First-principles data

o-HfO2 (Pca2_1), Mg-for-Hf substitution next to a Sc-for-Hf substitution (Mg_Hf–Sc_Hf), charge 0, spin 1/2, about C1 symmetry, nucleus: Hf with 7 O at 2.05 to 2.21 Å, 2.16 Å from the atom with the most spin by DD-PBE0 on HSE06 geometries (remark: a lower, rearranged state exists; the electron may be partly the host's own; the isotropic part lacks core polarization) => isotropic ¹⁷⁷Hf hyperfine coupling a -18.2 MHz, axial ¹⁷⁷Hf hyperfine coupling b (A∥ = a + 2b) 0.55 MHz
zircon-type HfSiO4, B-for-Si substitution next to a N-for-O substitution (B_Si–N_O), charge -1, spin 1/2, about Cs symmetry, nucleus: Hf with 7 O at 2.12 to 2.30 Å and 1 N at 2.18 Å, 2.18 Å from the atom with the most spin by r2SCAN on HSE06 geometries (remark: the isotropic part lacks core polarization) => isotropic ¹⁷⁷Hf hyperfine coupling a -29.2 MHz, axial ¹⁷⁷Hf hyperfine coupling b (A∥ = a + 2b) 1.27 MHz